Calculated properties

crystal & system & functional & remark & result \\
\hline
amorphous TiSi$_{2}$O$_{6}$ network & reaction Ti-O + NH3 → Ti-NH2 + H-O of one molecule with one Ti-O bond, at a typical 1.93 Å bond making Ti–O–Ti angles of 92° and 128°, target Ti bonded to 5 O, leaving O to 3 Ti & r2SCAN+rVV10 & this method missed its lab check on reaction energies; a learned potential made the glass; other bonds change too; the search is unsure in glasses with a metal & net reaction energy E$_{rxn}$ (reference: molecule in vacuum and empty glass matrix, negative values favorable) 0.28 eV \\
H–I bond scission in adsorbed HI to give adatoms on chlorine-precovered Mo(110) (8.9 Cl atoms/nm²) & slab cell with a surface area of 1.12 nm² & RPBE//rev-vdW-DF2 & not checked against measurements; the layer rearranges into a higher form than its reference, and a lower one may exist & reaction energy for separately adsorbed reactants and products 0.21 eV \\
reaction [CH3][N]1[SiH]2[N]([CH3])[C]12[CH3]* → cyclo[C(CH3)N(CH3)SiHN(CH3)]* on Co(0001) & - & optB88-vdW//rev-vdW-DF2 & not checked against measurements & reaction energy for separately adsorbed reactants and products 0.25 eV \\
otherwise clean Si(001)-2×1 & reaction SiH2Cl* → SiH2* + Cl* (decomposition of an adsorbed fragment; the group's Cl moves to a surface Si atom that is three or more bonds from its site, and its Si atom bonds to a surface Si atom that is two bonds from its site) at the two atoms of one dimer (Si-SiH2Cl and Si-Cl), 2.36 nm² cell & r2SCAN+rVV10 & not checked against measurements; a state with two lone dangling bonds may have a lower, spin-polarized form; the reference surface relaxed to a lower form & energy of the products relative to the reactants -0.61 eV \\
CH$_{3}$OH* → CH$_{3}$O* + H* on Cp-precovered Ru(10$\bar{1}$5) (1.8 Cp/nm²) & slab cell with a surface area of 1.69 nm² & optB88-vdW//rev-vdW-DF2 & not checked against measurements & reaction energy for separately adsorbed reactants and products -0.88 eV \\
bare InP(110) & etch step (*P)2(*PBr)InBr → the surface without it + InBr(g) (InBr leaving; once the site has reacted with 1 Br2), 1.47 nm² cell & RPBE//r2SCAN+rVV10 & not checked against measurements & reaction energy with the separated products as the final state 1.44 eV \\
otherwise H-covered InN(0001) & reaction AlCH3(g) + NH2* → NH(AlH(CH3))* (insertion in a surface bond) at a surface In atom, H on three top atoms in four, a neighbouring In bears H, 1.30 nm² cell & r2SCAN+rVV10 & not checked against measurements; the surface rearranged as it relaxed & energy of reaction, from isolated reactants to product -3.11 eV \\
otherwise clean Ge(001)-2×1 at ε∥ = −3.0% & reaction PH2* → PH* + H* (decomposition of an adsorbed fragment; the group's H moves to a surface Ge atom that is two bonds from its site, and its P atom bonds to a surface Ge atom that is two bonds from its site) at the two atoms of one dimer (Ge-PH2 and Ge-H), in-plane supercell area 2.41 nm² & RPBE//r2SCAN+rVV10 & not checked against measurements & energy of the products relative to the reactants 0.52 eV; reaction energy to the product at the most stable site found 0.08 eV \\
hydroxylated monoclinic HfO2(001), with 7.6 bridging OH per nm² & reaction O-H* + (O)2SiCl2* → (O)3SiCl* + HCl (later ligand exchange; following O-H* + SiCl4 → O-SiCl3* + HCl and then O-H* + O-SiCl3* → (O)2SiCl2* + HCl; the grafted Si is bonded to three O of the surface), 1.06 nm² cell & HSE06-D3(BJ)//r2SCAN+rVV10 & not checked against measurements & energy of reaction including desorption of the gaseous product 2.01 eV; ΔE$_{r}$ (to separated products, best site found) 1.67 eV \\
cyclo[CH$_{2}$CH$_{2}$CH$_{2}$CH$_{2}$CH]_ads → cyclo[CH$_{2}$CH$_{2}$CH$_{2}$CHCH]_ads + H_ads at the rhodium (100) surface & - & r2SCAN+rVV10//rev-vdW-DF2 & not checked against measurements & reaction energy for separately adsorbed reactants and products -0.67 eV \\
the reaction Hf(cyclo[CCHCHCHCH])CpCl* → Hf(cyclo[CCHCHCHCH])Cl* + (Cp)* on Hf/N-terminated HfN(100) & - & optB88-vdW//rev-vdW-DF2 & this method puts whole depositions too far uphill & reaction energy for separately adsorbed reactants and products 0.16 eV \\
amorphous SiO2 of low density & reaction Si-O + H2 → Si-H + H-O of one molecule with one Si-O bond, at one 1.61 Å bond picked as typical, with the attacked Si bonded to 4 O, and the leaving O to 2 Si at an angle of 146° to the bond & rev-vdW-DF2 on r2SCAN+rVV10 geometries & the same calculation in r2SCAN+rVV10 missed its lab check on reaction energies; the glass is a bond-switching model; the attacked bond doesn't fully break & net reaction energy E$_{rxn}$ (reference: molecule in vacuum and empty glass matrix, negative values favorable) 1.69 eV \\
H elimination from adsorbed Si$_{2}$H$_{6}$ to adsorbed SiH$_{3}$SiH$_{2}$ on Si-terminated CoSi$_{2}$(111) carrying 2.7 Cp/nm² & slab cell with a surface area of 1.49 nm² & r2SCAN+rVV10//rev-vdW-DF2 & not checked against measurements; the layer rearranges into a higher form than its reference, and a lower one may exist; the search may have missed a lower arrangement of the layer & reaction energy for separately adsorbed reactants and products -0.55 eV \\
otherwise clean Si(001)-2×1, with its top three layers of Ge & reaction Cl* + H* → HCl(g) (recombinative desorption) at the two atoms of one dimer (Ge-Cl and Ge-H), in-plane supercell area 2.36 nm² & RPBE//r2SCAN+rVV10 & not checked against measurements & reaction energy ΔE before by-product desorption, products adsorbed 1.26 eV; energy of desorption of the gaseous product -0.04 eV \\
reaction Al(C2H5)(EtCp)* → Al(EtCp)* + C2H5* on Al-terminated Ni2Al3(10-11) & - & RPBE//rev-vdW-DF2 & this method puts whole depositions too far uphill; an adsorbate's ring lies on the surface, and has nearly left its metal & reaction energy for separately adsorbed reactants and products -0.60 eV \\
amorphous GeSe$_{2}$ network & reaction Se-Se + CH3OH → Se-OCH3 + H-Se of one molecule with one Se-Se bond, at one typical 2.35 Å bond, attacked Se bonded to 1 Se and 1 Ge, leaving Se bonded to 1 Se and 1 Ge at 100° to the bond & r2SCAN+rVV10 & this method missed its lab check on reaction energies; a learned potential made the glass & net reaction energy E$_{rxn}$ (reference: molecule in vacuum and empty glass matrix, negative values favorable) 1.08 eV \\
bond scission in adsorbed CH$_{3}$CH$_{2}$CH$_{2}$ yielding CH$_{3}$CHCH$_{2}$* + H* on the Si/Ti-terminated (131) plane of the C54 polymorph of TiSi$_{2}$ (Miller indices for a < b < c) & - & rev-vdW-DF2 & not checked against measurements & reaction energy for separately adsorbed reactants and products 0.19 eV \\
the reaction Zr(CH3CH(CH2)CH3)F3* + H* → ZrF3* + CH3CH(CH3)CH3* on Al-terminated D023-ZrAl3(110) & - & r2SCAN+rVV10//rev-vdW-DF2 & this method puts whole depositions too far uphill & reaction energy for separately adsorbed reactants and products 0.47 eV \\
reaction Al(CH3CH(CH2)CH3)(iPr-amd)* → Al(CH3CH(CH2)CH3)* + iPr-amd* on Al/Cu-terminated η2-CuAl(001) (axes b < c < a) & iPr-amd: N,N'-diisopropylacetamidinate & r2SCAN+rVV10//rev-vdW-DF2 & this method puts whole depositions too far uphill & reaction energy for separately adsorbed reactants and products 0.43 eV \\
SiCl$_{2}$OCH$_{3}$* → SiClOCH$_{3}$* + Cl* on Si-terminated ZrSi$_{2}$(021) (c < a < b) & - & optB88-vdW//rev-vdW-DF2 & not checked against measurements & reaction energy for separately adsorbed reactants and products -0.20 eV \\
reaction Cu(cod)* → Cu(cyclo[CH2CH2CHCHCH2CHCHCH])* + H* on Al/Cu-terminated θ-CuAl2(101) & cod: 1,5-cyclooctadiene & r2SCAN+rVV10//rev-vdW-DF2 & this method puts whole depositions too far uphill & reaction energy for separately adsorbed reactants and products -0.12 eV \\
the reaction Ti(NH3)Cp2* → Ti(NH2)Cp2* + H* on N/Ti-terminated TiN(100) & - & RPBE//rev-vdW-DF2 & this method puts whole depositions too far uphill & reaction energy for separately adsorbed reactants and products -0.61 eV \\
the reaction Pt(acac)2* + O* → Pt(CH3C(O)CHC(CH2)O)(acac)* + OH* on Pt(111) & acac: acetylacetonate & rev-vdW-DF2 & this method puts whole depositions too far uphill & reaction energy for separately adsorbed reactants and products -0.33 eV \\
H elimination from adsorbed SiH$_{3}$CH$_{3}$ to adsorbed SiH$_{2}$CH$_{3}$ on Si-terminated PtSi(011) (lattice axes b < a < c) carrying 7.6 F/nm² & slab cell with a surface area of 1.58 nm² & r2SCAN+rVV10//rev-vdW-DF2 & not checked against measurements; the surface itself rearranges; the layer rearranges into a lower form than its reference; it may split as it lands; an adsorbed state may be short-lived; the layer has a lower arrangement that the search missed; may include a further rebuilding of the surface & reaction energy for separately adsorbed reactants and products -0.12 eV \\
reaction IrF* → Ir* + F* on Si-terminated IrSi(011) (axes b < a < c) precovered with 5.1 F per nm² & slab cell with a surface area of 1.57 nm² & RPBE//rev-vdW-DF2 & this method puts whole depositions too far uphill; the surface itself rearranges; the layer rearranges into a higher form than its reference, and a lower one may exist; an adsorbed state may be short-lived & reaction energy for separately adsorbed reactants and products 0.22 eV \\
amorphous Ta$_{3}$N$_{5}$ network & reaction Ta-N + HCl → Ta-Cl + H-N of one molecule with one Ta-N bond, single reaction site picked for a low TS: breaking bond 2 Å, first shell of attacked Ta 5 N, first shell of leaving N 3 Ta, angles to the bond at leaving atom 113° and 137° & rev-vdW-DF2 on r2SCAN+rVV10 geometries & the same calculation in r2SCAN+rVV10 missed its lab check on reaction energies; a learned potential made the glass; other bonds change too; the search is unsure in glasses with a metal; the molecule splits at another bond first; the attacked bond doesn't fully break & net reaction energy E$_{rxn}$ (reference: molecule in vacuum and empty glass matrix, negative values favorable) -0.06 eV \\
the reaction CNH2* → NH2* + C* on Si-terminated HfSi(210) (axes b < c < a) & - & r2SCAN+rVV10//rev-vdW-DF2 & not checked against measurements; the surface itself rearranges & reaction energy for separately adsorbed reactants and products 0.15 eV \\
SiICH$_{3}$(ads) → CH$_{3}$(ads) + SiI(ads) on Mo$_{5}$Si$_{3}$(110) with Si termination & - & optB88-vdW//rev-vdW-DF2 & not checked against measurements & reaction energy for separately adsorbed reactants and products 0.33 eV \\
amorphous Si$_{4}$O$_{5}$N$_{2}$ network & reaction Si-O + HBr → Si-Br + H-O of one molecule with one Si-O bond, local geometry of one site picked for low-energy transition and final states: 1.64 Å bond from the attacked Si (3 O and 1 N ligands) to the leaving O (bound to 2 Si, 94° apart) & r2SCAN+rVV10 & this method missed its lab check on reaction energies; a learned potential made the glass & net reaction energy E$_{rxn}$ (reference: molecule in vacuum and empty glass matrix, negative values favorable) -0.47 eV \\
the reaction SiClCH2CHCH2* → CH2CHCH2* + SiCl* on Ni/Si-terminated NiSi(010) (axes b < a < c) & - & r2SCAN+rVV10//rev-vdW-DF2 & not checked against measurements & reaction energy for separately adsorbed reactants and products -0.10 eV \\
amorphous Nb$_{2}$O$_{5}$ network & reaction Nb-O + HBr → Nb-Br + H-O of one molecule with one Nb-O bond, one bond selected for low E$_{TS}$, r = 2.09 Å, CN(attacked Nb) = 5 O, CN(leaving O) = 2 Nb, θ(Nb–O–Nb) = 127° & r2SCAN on r2SCAN+rVV10 geometries & the same calculation in r2SCAN+rVV10 missed its lab check on reaction energies; a learned potential made the glass; other bonds change too; the search is unsure in glasses with a metal; the molecule falls apart with no barrier; the attacked bond doesn't fully break & net reaction energy E$_{rxn}$ (reference: molecule in vacuum and empty glass matrix, negative values favorable) -0.72 eV \\
Cl-covered Ta(110) (0.8 Cl atoms per nm² on the terrace) & etch step *TaCl2 + *Cl → TaCl3(g) (the Ta is an adatom, and takes Cl from the terrace), 1.23 nm² slab cell & rev-vdW-DF2//r2SCAN+rVV10 & not checked against measurements & reaction energy with the separated products as the final state 5.31 eV; reaction energy to the adsorbed product in its most stable configuration found 0.23 eV; energy to desorb the gaseous product from its lowest-energy adsorbed form found 5.08 eV \\